Computed values

compound & symmetry & system & theory & remark & theoretical band-gap energy [eV] & expt. \\
\hline
ε-Fe & - & +2.25% equibiaxial strain in (10-10), other strain components zero & GGA-PBE & doubtful & 0.00 & unstrained Fe (phase not stated): band gap 0 eV (a metal, no gap) \\
ilmenite-type NaNbO3 & R-3 & +2% [11-20] uniaxial strain, lateral dimensions fixed & optB86b-vdW & - & 3.95 & unstrained NaNbO3 (orthorhombic perovskite, Pbcm): band gap 3.45 eV \\
TaPtSi & F-43m & - & r²SCAN & - & 0.00 & - \\
C2Si3 & Imm2 & under 15 GPa & GFN1-xTB (tight binding) & - & 0.00 & - \\
WMo6CrN8 & Pm & +1% biaxial strain in the (001) plane & GGA-PBE & - & 0.00 & - \\
AlAsGa2Sb2 & Imm2 & (001)-plane biaxial strain: -1% & PBE0@PBE & - & 1.53 & - \\
zinc-blende GaP & - & - & PBE+D3 & - & 1.62 & band gap 2.24 eV (300 K) \\
GaK3Se3 & P21/c & (010)-plane biaxial strain: -4.5% & PBE+D3(BJ) & - & 2.09 & - \\
Mo4W3 & R-3m & - & AM05 & - & 0.00 & - \\
CGe3 & P-6m2 & - & r²SCAN & - & 0.00 & - \\
Sn3SO6 & Cmcm & - & LDA & - & 2.41 & - \\
O5VW & Pmn21 & (001)-plane biaxial strain: +2.4% & HSE & - & 1.96 & - \\
alpha-Br3CsSn & - & - & GW (G0W0 from PBE) & - & 1.39 & - \\
InSbTe3 & Cm & - & PBE0 & - & 1.30 & - \\
cubic perovskite CaHfO3 & Pm-3m & - & GGA-PBE & - & 3.67 & - \\
Bi4SSeTe4 & C2/m & - & PBE+D3(BJ) & doubtful: the gap is so narrow that the bands may be crossed or inverted & 0.08 & - \\